Calculated properties

MgZnAgF$_5$ (#36)
functional: PET-MAD-S 1.6 (machine-learned potential)
shear modulus (VRH average): 24.88 GPa
VRH Young's modulus: 67.05 GPa
highest Γ-point phonon frequency of the simulation cell: 515.2 cm⁻¹
mixing enthalpy with respect to Cmcm Mg$_2$AgF$_5$ and Cmcm Zn$_2$AgF$_5$: 2.164 meV per atom
Voigt-Reuss-Hill Poisson ratio ν$_{VRH}$: 0.347
aggregate compressional wave velocity V$_P$: 4.695 km/s

MgCd$_2$Sc$_6$In$_3$ (#12)
functional: PET-MAD-S 1.6 (machine-learned potential)
shear modulus (VRH average): 32.68 GPa
VRH Young's modulus: 83.44 GPa
highest Γ-point phonon frequency of the simulation cell: 288.3 cm⁻¹
Voigt-Reuss-Hill Poisson ratio ν$_{VRH}$: 0.277
aggregate compressional wave velocity V$_P$: 4.433 km/s
transverse acoustic velocity v$_T$ in polycrystalline form: 2.464 km/s

ScPd2Ni (P4/mmm)
functional: MACE-MPA-0 (machine-learned potential)
shear modulus (VRH average): 63.37 GPa
VRH Young's modulus: 165.0 GPa
C$_{11}$: 207.6 GPa
C$_{12}$: 108.0 GPa
C$_{13}$: 108.0 GPa
C$_{33}$: 185.6 GPa

Zr$_4$GaSi (#124)
functional: SevenNet-0 (machine-learned potential)
shear modulus (VRH average): 31.37 GPa
VRH Young's modulus: 85.88 GPa
C$_{11}$: 136.7 GPa
C$_{12}$: 87.72 GPa
C$_{13}$: 97.02 GPa
C$_{33}$: 149.4 GPa

CuAg5Sn2Sb2 (Pm)
functional: PET-OMat-S (machine-learned potential)
shear modulus (VRH average): 12.74 GPa
VRH Young's modulus: 35.90 GPa
highest Γ-point phonon frequency of the simulation cell: 147.2 cm⁻¹
mixing enthalpy with respect to P21/m Ag$_3$SnSb and P21/m Cu$_3$SnSb: 7.633 meV per atom
Voigt-Reuss-Hill Poisson ratio ν$_{VRH}$: 0.409
aggregate compressional wave velocity V$_P$: 3.133 km/s

TiPtNiZn (#119)
functional: SevenNet-0 (machine-learned potential)
remark: doubtful: it relaxed to a cell whose proportions differ from the given one's by over 8%
shear modulus (VRH average): 24.18 GPa
VRH Young's modulus: 69.07 GPa
C$_{11}$: 189.5 GPa
C$_{12}$: 141.2 GPa
C$_{13}$: 152.9 GPa
C$_{33}$: 174.7 GPa

Ag$_2$SnS$_2$Te (#36)
functional: SevenNet-0 (machine-learned potential)
shear modulus (VRH average): 8.72 GPa
VRH Young's modulus: 24.57 GPa
Voigt-Reuss-Hill Poisson ratio ν$_{VRH}$: 0.409
aggregate compressional wave velocity V$_P$: 3.308 km/s
transverse acoustic velocity v$_T$ in polycrystalline form: 1.298 km/s
elastic Debye temperature θ$_D$: 144.0 K

Cd$_4$HgSSe$_4$ (#44)
functional: DFT-PBEsol
shear modulus (VRH average): 15.49 GPa
VRH Young's modulus: 42.38 GPa
Voigt-Reuss-Hill Poisson ratio ν$_{VRH}$: 0.368
aggregate compressional wave velocity V$_P$: 3.512 km/s
transverse acoustic velocity v$_T$ in polycrystalline form: 1.604 km/s

Na$_4$NpO$_5$ (#87)
functional: DFT (r2SCAN)
remark: doubtful
shear modulus (VRH average): 39.64 GPa
VRH Young's modulus: 96.34 GPa
C$_{11}$: 72.84 GPa
C$_{12}$: 30.90 GPa
C$_{13}$: 40.99 GPa
C$_{33}$: 183.4 GPa

La$_3$RhIn$_3$Sn$_2$ (#189)
functional: PET-OMat-S (machine-learned potential)
shear modulus (VRH average): 31.74 GPa
VRH Young's modulus: 80.98 GPa
C$_{11}$: 89.30 GPa
C$_{12}$: 43.44 GPa
C$_{13}$: 42.56 GPa
C$_{33}$: 107.3 GPa

LaRhAgGa2 (P4/nmm)
functional: PET-OMAD-S (machine-learned potential)
shear modulus (VRH average): 18.11 GPa
VRH Young's modulus: 50.57 GPa
C$_{11}$: 103.0 GPa
C$_{12}$: 76.60 GPa
C$_{13}$: 71.04 GPa
C$_{33}$: 92.15 GPa

Ti$_2$AgAu$_3$Ga$_2$ (#99)
functional: MACE-MPA-0 (machine-learned potential)
shear modulus (VRH average): 22.44 GPa
VRH Young's modulus: 62.63 GPa
highest Γ-point phonon frequency of the simulation cell: 195.3 cm⁻¹
mixing enthalpy with respect to P4/mmm TiAu$_2$Ga and P4/mmm TiAg$_2$Ga: -9.505 meV per atom
Voigt-Reuss-Hill Poisson ratio ν$_{VRH}$: 0.395
aggregate compressional wave velocity V$_P$: 3.379 km/s

ZrRhAl5 (P4/mmm)
functional: PET-MAD-S 1.6 (machine-learned potential)
shear modulus (VRH average): 70.70 GPa
VRH Young's modulus: 173.9 GPa
C$_{11}$: 215.9 GPa
C$_{12}$: 46.48 GPa
C$_{13}$: 57.59 GPa
C$_{33}$: 210.3 GPa

Sc7SnGeTe2 (Cm)
functional: PET-OMat-S (machine-learned potential)
shear modulus (VRH average): 33.09 GPa
VRH Young's modulus: 85.60 GPa
highest Γ-point phonon frequency of the simulation cell: 260.5 cm⁻¹
mixing enthalpy with respect to Imm2 Sc$_7$Ge$_2$Te$_2$ and Imm2 Sc$_7$Sn$_2$Te$_2$: 1.815 meV per atom
Voigt-Reuss-Hill Poisson ratio ν$_{VRH}$: 0.293
aggregate compressional wave velocity V$_P$: 4.807 km/s

AgNi$_3$In (#12)
functional: SevenNet-0 (machine-learned potential)
shear modulus (VRH average): 29.69 GPa
VRH Young's modulus: 82.39 GPa
Voigt-Reuss-Hill Poisson ratio ν$_{VRH}$: 0.388
aggregate compressional wave velocity V$_P$: 4.185 km/s
transverse acoustic velocity v$_T$ in polycrystalline form: 1.793 km/s
elastic Debye temperature θ$_D$: 248.3 K

Mg3PtPd2 (P4/mmm)
functional: MACE-MPA-0 (machine-learned potential)
remark: doubtful: it relaxed to a cell whose proportions differ from the given one's by over 8%
shear modulus (VRH average): 29.78 GPa
VRH Young's modulus: 80.94 GPa
C$_{11}$: 106.8 GPa
C$_{12}$: 90.28 GPa
C$_{13}$: 89.05 GPa
C$_{33}$: 109.6 GPa

CaAsSe$_3$ (#1)
functional: DFT-PBEsol
shear modulus (VRH average): 11.99 GPa
VRH Young's modulus: 30.54 GPa
Voigt-Reuss-Hill Poisson ratio ν$_{VRH}$: 0.274

Mg5STe3Se (Cm)
functional: PET-MAD-S 1.6 (machine-learned potential)
shear modulus (VRH average): 15.74 GPa
VRH Young's modulus: 41.90 GPa
highest Γ-point phonon frequency of the simulation cell: 346.3 cm⁻¹
mixing enthalpy with respect to Imm2 Mg$_5$SSe$_4$ and Imm2 Mg$_5$STe$_4$: 5.815 meV per atom
Voigt-Reuss-Hill Poisson ratio ν$_{VRH}$: 0.331
aggregate compressional wave velocity V$_P$: 4.254 km/s

RhPt$_2$Pd$_8$ (#12)
functional: PET-OMat-S (machine-learned potential)
shear modulus (VRH average): 52.21 GPa
VRH Young's modulus: 142.8 GPa
Voigt-Reuss-Hill Poisson ratio ν$_{VRH}$: 0.367
aggregate compressional wave velocity V$_P$: 4.317 km/s
transverse acoustic velocity v$_T$ in polycrystalline form: 1.978 km/s
elastic Debye temperature θ$_D$: 267.9 K

Pb5HgTe6 (C2/m)
functional: PET-MAD-S 1.6 (machine-learned potential)
shear modulus (VRH average): 15.66 GPa
VRH Young's modulus: 41.36 GPa
Voigt-Reuss-Hill Poisson ratio ν$_{VRH}$: 0.320
aggregate compressional wave velocity V$_P$: 2.699 km/s
transverse acoustic velocity v$_T$ in polycrystalline form: 1.388 km/s
elastic Debye temperature θ$_D$: 142.7 K

TiSnS$_4$ (#14)
functional: PET-OMAD-S (machine-learned potential)
shear modulus (VRH average): 36.47 GPa
VRH Young's modulus: 95.87 GPa
Voigt-Reuss-Hill Poisson ratio ν$_{VRH}$: 0.314
aggregate compressional wave velocity V$_P$: 5.586 km/s
transverse acoustic velocity v$_T$ in polycrystalline form: 2.907 km/s
elastic Debye temperature θ$_D$: 363.6 K

In$_3$GaSe$_3$S (#26)
functional: rVV10
shear modulus (VRH average): 13.63 GPa
VRH Young's modulus: 35.24 GPa
Voigt-Reuss-Hill Poisson ratio ν$_{VRH}$: 0.293

Hf$_2$Ti$_2$SSe$_7$ (#156)
functional: rVV10
shear modulus (VRH average): 23.19 GPa
VRH Young's modulus: 57.57 GPa
C$_{11}$: 111.4 GPa
C$_{12}$: 25.23 GPa
C$_{13}$: 14.05 GPa
C$_{33}$: 42.82 GPa

La$_3$Y$_2$Sc$_4$Ga$_6$ (#22)
functional: PET-MAD-S 1.6 (machine-learned potential)
shear modulus (VRH average): 24.28 GPa
VRH Young's modulus: 64.08 GPa
highest Γ-point phonon frequency of the simulation cell: 231.6 cm⁻¹
mixing enthalpy with respect to I4/mmm LaSc$_2$Ga$_2$ and I4/mmm LaY$_2$Ga$_2$: 8.108 meV per atom
Voigt-Reuss-Hill Poisson ratio ν$_{VRH}$: 0.320
aggregate compressional wave velocity V$_P$: 4.182 km/s

TaVAl$_6$ (#123)
functional: PET-OMAD-S (machine-learned potential)
shear modulus (VRH average): 90.24 GPa
VRH Young's modulus: 219.0 GPa
C$_{11}$: 223.3 GPa
C$_{12}$: 109.1 GPa
C$_{13}$: 54.98 GPa
C$_{33}$: 260.7 GPa

Ti$_3$Si$_5$C$_8$ (#156)
functional: MACE-MPA-0 (machine-learned potential)
shear modulus (VRH average): 84.46 GPa
VRH Young's modulus: 218.8 GPa
C$_{11}$: 325.6 GPa
C$_{12}$: 144.2 GPa
C$_{13}$: 103.8 GPa
C$_{33}$: 263.4 GPa

Cs$_2$RbI$_3$Br$_6$ (#12)
functional: PET-OMat-S (machine-learned potential)
shear modulus (VRH average): 3.10 GPa
VRH Young's modulus: 8.10 GPa
highest Γ-point phonon frequency of the simulation cell: 169.2 cm⁻¹
mixing enthalpy with respect to R$\bar{3}$m CsIBr$_2$ and R$\bar{3}$m RbIBr$_2$: 0.451 meV per atom
Voigt-Reuss-Hill Poisson ratio ν$_{VRH}$: 0.307
aggregate compressional wave velocity V$_P$: 1.693 km/s

Mg2Y3 (P4/mmm)
functional: MEAM (force field)
shear modulus (VRH average): 21.26 GPa
VRH Young's modulus: 55.04 GPa
C$_{11}$: 66.23 GPa
C$_{12}$: 33.11 GPa
C$_{13}$: 37.00 GPa
C$_{33}$: 55.79 GPa

La$_3$Sb$_2$S (#164)
functional: PET-OMat-S (machine-learned potential)
shear modulus (VRH average): 30.93 GPa
VRH Young's modulus: 78.81 GPa
C$_{11}$: 97.21 GPa
C$_{12}$: 33.70 GPa
C$_{13}$: 44.93 GPa
C$_{33}$: 82.04 GPa

PbCd3Se4 (Cm)
functional: DFT-PBEsol
shear modulus (VRH average): 10.36 GPa
VRH Young's modulus: 28.21 GPa
highest Γ-point phonon frequency of the simulation cell: 195.2 cm⁻¹
Voigt-Reuss-Hill Poisson ratio ν$_{VRH}$: 0.362
aggregate compressional wave velocity V$_P$: 2.753 km/s
transverse acoustic velocity v$_T$ in polycrystalline form: 1.282 km/s

Zn$_5$S$_2$Te$_3$ (#119)
functional: Stillinger-Weber (force field)
shear modulus (VRH average): 25.42 GPa
VRH Young's modulus: 68.72 GPa
C$_{11}$: 143.8 GPa
C$_{12}$: 53.08 GPa
C$_{13}$: 57.91 GPa
C$_{33}$: 87.78 GPa

LaBiO$_3$ (#14)
functional: DFT-PBEsol
shear modulus (VRH average): 28.29 GPa
VRH Young's modulus: 73.70 GPa
Voigt-Reuss-Hill Poisson ratio ν$_{VRH}$: 0.303
aggregate compressional wave velocity V$_P$: 3.571 km/s
transverse acoustic velocity v$_T$ in polycrystalline form: 1.900 km/s